First-principles data

formula  space group  method  density of states within about 0.2 eV of the Fermi level [states/eV per atom]  mean Fermi velocity [10⁵ m/s]  Drude plasma energy (mean over directions) [eV]  Drude plasma energy (in the basal plane) [eV]  Drude plasma energy (along c) [eV]  resistivity times mean free path, ρλ (mean over directions) [10⁻¹⁶ Ω m²]
TiRhCuAl  P4mm  DFT (r2SCAN)  0.658  3.458  4.397  4.404  4.384  11.15